Calculated properties

## one O2 molecule on free-standing graphene with a six-atom hole (one ring) whose 6 rim atoms each carry one H, at the transition state for passing through
r2SCAN+rVV10 results
harmonic wavenumber of the guest with the sheet held still (highest mode): 1254 cm-1
harmonic wavenumber of the guest with the sheet held still (2nd highest mode): 264 cm-1
harmonic wavenumber of the guest with the sheet held still (3rd highest mode): 246 cm-1
harmonic wavenumber of the guest with the sheet held still (4th highest mode): 226 cm-1
harmonic wavenumber of the guest with the sheet held still (5th highest mode): 208 cm-1

## InP (indium phosphide), substitutional Bi on the In site, net magnetization 0 μB (q = +2), 1 μB (q = +1)
DD-r2SCAN + one-dimensional multiphonon theory with HSE06 coupling results
remark: other routes probably dominate; such values missed their lab check badly, and real capture can be far faster
direct multiphonon capture cross-section at 300 K (hole capture at charge +1): 4.3e-19 cm²

## the reaction Al(C2H5)2Cl* → Al(C2H5)Cl* + C2H5* on Al/Ir-terminated IrAl(110)
harmonic transition-state theory on RPBE//rev-vdW-DF2 results
log10 of the reaction probability per collision from the gas (300 °C): -0.7

## non-crystalline In–Ga–Zn oxide with [In]:[Ga]:[Zn] = 3:1:2, O atom (bonded to 1 In, 1 Ga and 1 Zn; 3.33 Å from the defect) at interstitial H (charge -1; as H on metal; nearest metals Ga at 1.7 Å, In at 1.9 Å, In at 2.3 Å, Zn at 3.2 Å and Ga at 3.5 Å)
HSE06 on r2SCAN geometries results
remark: such values missed their lab check; a learned potential made the glass; usually not the lowest form at this charge
quadrupole coupling C_Q of ¹⁷O: 3.79 MHz

## AlN (aluminum nitride), substitutional K on the Al site, charge +1, spin 3/2, about C3v symmetry, nucleus: N with 4 Al at 1.86 to 1.90 Å, 2.77 Å from the atom with the most spin, mean of 6 alike
DFT-HSE06 results
remark: a state with opposed spins is lower; the ground state is unsure
principal ¹⁴N hyperfine value (smallest in size): 0.62 MHz
principal ¹⁴N hyperfine value (middle in size): 0.64 MHz
principal ¹⁴N hyperfine value (largest in size): 3.38 MHz
core-polarization part of the isotropic ¹⁴N hyperfine coupling: -0.84 MHz

## Zr(MeCp) adsorbed on Al-terminated D023-ZrAl3(110)
r2SCAN+rVV10//rev-vdW-DF2 results
remark: the same calculation in rev-vdW-DF2 missed its lab check
formation energy (against Zr(s), CH4(g) and H2(g)): 4.48 eV

## InAlP$_2$ (space group P$\bar{4}$m2, tetragonal), substitutional Pd on the In site
DFT-HSE06 results
zero phonon line (electron capture at charge 0): 1.39 eV
relaxation energy (electron capture at charge 0): 0.19 eV
mean phonon energy (electron capture at charge 0): 36 meV
lower bound on the Huang Rhys factor (electron capture at charge 0): 5.3
classical barrier to nonradiative capture (electron capture at charge 0): 1.92 eV
emission peak if radiative (electron capture at charge 0): 1.20 eV

## amorphous In-Ga-Zn oxide (In:Ga:Zn = 1:3:6), O atom (bonded to 1 Ga and 3 Zn at 1.87 to 2.04 Å), defect-free, quenched sample 7
LAK on r2SCAN geometries results
remark: such values missed their lab check; a learned potential made the glass
quadrupole coupling C_Q of ¹⁷O: -3.06 MHz

## orthorhombic Sb2Se3 (space group Pnma), interstitial O, with the pure elements as reservoirs
rev-vdW-DF2 with HSE06 band edges results
remark: a lower state may be missing; not checked against measurements
formation energy with Fermi level in mid gap: -1.03 eV
most stable charge with Fermi level in mid gap: -2 e

## electrode reaction [As(C$_6$H$_4$O$_2$)(OH)$_4$]⁻ + 2 H⁺ + 2 e⁻ = [AsO(C$_6$H$_4$O$_2$)]⁻ + 3 H$_2$O in water, ligand, in any protonation state: catecholate
ωB97M-V/SMD//B3LYP-D4 with no outer waters results
remark: this method missed its lab check; the method's mean absolute error on like measurements is 0.49 V
standard reduction potential vs SHE: 0.48 V

## non-crystalline In–Ga–Zn oxide with [In]:[Ga]:[Zn] = 2:1:1, O atom (bonded to 1 In, 1 Ga and 2 Zn; to 1 In, 1 Ga and 1 Zn without the defect; 2.65 Å from the defect) at an O vacancy with one H 2.2 Å away (charge -1; as H on metal; the missing O was bonded to 1 In and 2 Ga; the metals nearest to the vacant site are Ga at 1.0 Å, Ga at 1.8 Å, In at 2.7 Å, In at 3.0 Å and Zn at 3.4 Å)
DFT-r2SCAN results
remark: not checked against measurements; a learned potential made the glass; metals trap two of the electrons, and in HSE06 such forms are almost never as stable as charge +1; without the cell's charged background, about 0.2 eV higher per unit of positive charge; with the core hole its sign may differ
initial-state O 1s binding-energy shift (relative to its element's mean in the defect-free film): 0.05 eV
initial-state O 1s binding-energy shift (relative to the same atom without the defect): 0.11 eV

## O diffusion along the coincidence interface of Cu(111) with Ta-terminated trigonal Ta2N(0001), coincidence-site match of 13:9 surface cells, θ = 13.9°, Ta$_2$N strain -1.2%, -1.2%
DFT-r2SCAN results
remark: this method missed its lab check; an idealized interface
activation energy including any defect formation (along [-101]): 1.47 eV
activation energy including any defect formation (along [1-21]): 1.47 eV
activation energy in the easiest direction minus the bulk's: 0.88 eV
activation energy in the easiest direction minus the bulk's, plus the segregation energy: -1.66 eV

## V_O–NH complex near the m-HfO$_2$(001)/a-SiO$_2$ interface, 0.2 Å from interface 1 in m-HfO$_2$
DFT-HSE06 results
remark: one site in one model; this method missed its lab check
isotropic O-17 hyperfine coupling of the atom with the most spin (charge state +1): -43.9 MHz

## O dangling bond (backed by one Si) with added CH3 near the interface of SiO2 on the polar faces of 4H-SiC, 3.3 Å into the a-SiO$_2$ from interface 1, (0001) Si face of 4H-SiC in contact with SiO$_2$
DFT-r2SCAN results
remark: one site in one model; a lower structure may be missing; the same calculation in HSE06 missed its lab check
transition level above valence band of 4H-SiC (+2/0): 0.29 eV

## rearranged form of fluorinated α-Al2O3(1-102), with terminal F and bridging F, after replacing 1.6 O per nm² by 2 F each, 1.22 nm² surface cell
rev-vdW-DF2//r2SCAN+rVV10 results
remark: a rebuilt layer, which a real surface needn't reach
shift of the vacuum level from the unmodified surface (against the potential deep in the slab): 1.03 eV

## ZrO$_2$($\bar{1}$11) (monoclinic, clean surface), Cl atom (bonded to 3 F, and to O of the surface) of intact adsorbed ClF3, at a coverage of 0.75/nm²
HSE06 ΔSCF on r2SCAN+rVV10 geometries results
remark: its lab check passed, but had no case like this; at best metastable, as a reacted form is lower; less sure, as electrons probably drifted into a level that the hole pulls down
core-level Cl 2p3/2 binding energy (from the vacuum level of the adsorbate-free surface, calibrated to one measured line): 209.09 eV

## a-Ga-Zn-O (cation ratio Ga:Zn = 1:2), Zn atom (bonded to 4 O; 3.47 Å from the defect) at an O vacancy holding one H (charge +1; as H on metal; the missing O was bonded to 1 Ga and 3 Zn; nearest metals Ga at 1.8 Å, Zn at 2.0 Å, Zn at 2.3 Å, Zn at 3.1 Å and Ga at 3.4 Å)
LAK on r2SCAN geometries results
remark: such values missed their lab check; a learned potential made the glass; includes a lasting rearrangement of the glass
quadrupole coupling C_Q of ⁶⁷Zn: 25.4 MHz

## extra W atom in organosilicate glass (SiCOH) with one methyl group to three Si, charge q = +1, average of all cells
DFT-r2SCAN results
remark: not checked against measurements; the glass is a bond-switching model; charge or spin leaves the guest in some cells; an electronic state is unsure; a lower path may be missing; a saddle is unconfirmed
barrier to migrate 10 Å from its lowest site: 2.99 eV

## rutile germanium dioxide (space group P4$_2$/mnm, tetragonal), substitutional Ir on the Ge site, charge +1, spin 1, about D2h symmetry, nucleus: Ge with 6 O at 1.85 to 1.92 Å, 2.94 Å from the atom with the most spin, mean of 2 alike
PBEsol on HSE06 geometries results
quadrupole coupling eQVzz/h of ⁷³Ge: 19.6 MHz
net spin on the atom (in its Voronoi cell): -0.002 electrons

## HCOOH* → CHOH* + O* on Ru(0001) with 9.8 × 10¹⁴ O atoms/cm² present beforehand, surface cell area 1.02 nm²
RPBE//rev-vdW-DF2 results
remark: the barrier may be too high, as the path starts above the reactants' lowest state
activation barrier from the adsorbed reactant: 1.67 eV
reverse activation barrier from the separately adsorbed products: 0.84 eV
energy of the transition state relative to the gas-phase reactant: 1.56 eV
energy of the transition state less that on the clean surface, both relative to the gas: 0.84 eV

## the gas-phase ligand exchange RhCl(PF3)2 + SiH(CH3)3 → RhH(PF3)2 + SiCl(CH3)3
ωB97M-V//ωB97X-D3(BJ) results
remark: not checked against measurements; one step's saddle wasn't found in DFT
transition-state enthalpy at 298 K (relative to the separated reactants, singlet path, step 2 of 2): -67.1 kJ/mol

## near-interfacial O_i defect in a SiO$_2$/Si$_3$N$_4$ stack, on the a-SiO$_2$ side, 0.5 Å from interface 2, bonds to Si: 2 at charge +2, 2 at charge -2
DFT-r2SCAN results
remark: one site in one model; includes a wider rearrangement of the stack; the defect moves or rebonds away from this site; not converged with the cell's size; the same calculation in HSE06 missed its lab check
effective correlation energy U (charge +1): 1.02 eV

## Q³ α-cristobalite SiO$_2$(101) surface (4.9 SiOH nm⁻²), band of the Hf-C stretch of CH3 bonded to Hf (mixed with the torsion of OH bonded to Si; one mode per cell) at the reacting site after the step O-H* + Hf(MeCp)2Me(OMe) → O-Hf(MeCp)2Me* + MeOH, cell area 1.6 nm²
DFT-PBEsol results
remark: not checked against measurements; the product may have lower forms
infrared intensity (per cell, field normal to the surface): 1.1 km/mol

## a-Ga-Zn-O (cation ratio Ga:Zn = 2:1), Ga atom (bonded to 4 O; 3.49 Å from the defect) at interstitial H (charge -1; as a hydroxyl; nearest metals Ga at 2.4 Å, Ga at 2.6 Å, Ga at 2.9 Å, Zn at 3.0 Å and Ga at 3.1 Å)
DFT-r2SCAN results
remark: not checked against measurements; a learned potential made the glass; metals trap two of the electrons; without the cell's charged background, about 0.2 eV higher per unit of positive charge; with the core hole its sign may differ
initial-state Ga 1s binding-energy shift (relative to its element's mean in the defect-free film): 0.02 eV
initial-state Ga 1s binding-energy shift (relative to the same atom without the defect): -0.47 eV

## Cd–S bond oxidation in Cd(OH)(H$_2$O)$_2$-SH (CdS cluster model) by aqueous H$_2$O$_2$, multistep oxidation in 1 M etchant with 3 extra explicit solvent waters
r2SCAN-D4/SMD//B3LYP-D4 results
remark: this method missed its lab check; the change with temperature is unreliable; the metal has fewer neighbors than in many solids, so may react far more easily than its film; the metal may hold too few waters; ωB97M-V's barriers on metals are below measured ones
log10 of the Eyring rate per bond in s⁻¹ (80 °C, 1 mol/L of etchant): 2.8

## Si (silicon), S–Al defect pair ($\mathrm{S_{Si}}$–$\mathrm{Al_{Si}}$), net magnetization 0 μB (q = +1), 1 μB (q = 0)
DFT-HSE06 results
remark: such values missed their lab check
emission width at 0 K (electron capture at charge +1): 0.03 eV
emission width at 0 K (hole capture at charge 0): 0.17 eV

## MoOCl$_4$(ads) → MoCl$_4$(ads) + O(ads) on Si-terminated tetragonal MoSi$_2$(112), CH$_3$-precovered at 6.5 nm⁻², surface cell area 1.24 nm²
rev-vdW-DF2 results
remark: the layer has a lower arrangement that the search missed; the saddle has no imaginary mode on a rigid slab; the surface itself rearranges; the layer rearranges into a higher form than its reference, and a lower one may exist; may include a further rebuilding of the surface
Mo-O distance in the transition state (breaking bond): 3.42 Å
net Bader charge on the adsorbate in the transition state: -1.73 e
zero-point correction to the forward barrier: -0.02 eV

## the reaction Al(C2H5)3I* → Al(C2H5)2I* + C2H5* on Al/Cu-terminated θ-CuAl2(101)
harmonic transition-state theory on rev-vdW-DF2 results
remark: this method missed its lab check on barriers; a bond is so stretched that an adsorbate may be little more than its pieces; the surface itself rearranges; the barrier may be too low, as DFT didn't follow the whole path
log10 of the backward rate constant in s⁻¹ (300 °C, per site at unit coverages): -0.4

## amorphous InGaZnO$_4$ quenched at 270 K/ps, Zn atom (bonded to 4 O; 2.53 Å from the defect) at an O vacancy (charge +2; the missing O was bonded to 1 In, 1 Ga and 1 Zn; nearest metals Zn at 1.9 Å, In at 2.2 Å, Zn at 2.5 Å, Ga at 3.1 Å and Zn at 3.4 Å)
DFT-r2SCAN results
remark: not checked against measurements; a learned potential made the glass; includes a lasting rearrangement of the glass; without the cell's charged background, about 0.2 eV higher per unit of positive charge; with the core hole its sign may differ
initial-state Zn 1s binding-energy shift (relative to its element's mean in the defect-free film): 0.37 eV
initial-state Zn 1s binding-energy shift (relative to the same atom without the defect): 0.48 eV

## amorphous silicon oxycarbide with 9% C and no H (modelled as Si42C10O64), reaction Si-O + H2S → Si-SH + H-O of one molecule with one Si-O bond, mean over 3 typical bonds
r2SCAN+rVV10 results
remark: barely checked against measurements; the glass is a bond-switching model; probably about 0.2 eV too low, to judge by coupled cluster on molecules; at some sites a higher saddle may lie on the way
transition-state energy (relative to the free gas and the empty glass): 2.41 eV
activation barrier (from the molecule's lowest state beside the bond): 2.88 eV

## non-crystalline In–Ga–Zn oxide with [In]:[Ga]:[Zn] = 1:1:2, In atom (with a share of the trapped electrons; neighbours O at 2.17, 2.20 and 2.36 Å; nearest metal Zn at 2.91 Å; 2.06 Å from the defect) at an O vacancy holding one H (charge -1; as H on metal; the missing O was bonded to 2 In and 2 Zn; nearest metals Zn at 1.7 Å, Zn at 2.0 Å, In at 2.1 Å, In at 2.1 Å and In at 3.1 Å)
DFT-r2SCAN results
remark: not checked against measurements; a learned potential made the glass; it may ionize in a larger cell; metals trap two of the electrons, and in HSE06 such forms are almost never as stable as charge +1; without the cell's charged background, about 0.2 eV higher per unit of positive charge; with the core hole its sign may differ
initial-state In 1s binding-energy shift (relative to its element's mean in the defect-free film): 0.25 eV
initial-state In 1s binding-energy shift (relative to the same atom without the defect): 0.14 eV

## beta-silicon nitride, Ti–Si defect pair ($\mathrm{Ti_{Si}}$–$\mathrm{Si_{N}}$), charge +3, spin 1, on the N site with 3 Si at a mean 1.74 Å, about Cs symmetry, nucleus: N with 3 Si at 1.74 to 1.78 Å and 1 Ti at 2.59 Å, 2.59 Å from the atom with the most spin, mean of 2 alike
DFT-HSE06 results
principal ¹⁴N hyperfine value (smallest in size): 1.66 MHz
principal ¹⁴N hyperfine value (middle in size): 2.20 MHz
principal ¹⁴N hyperfine value (largest in size): 3.09 MHz
core-polarization part of the isotropic ¹⁴N hyperfine coupling: -0.04 MHz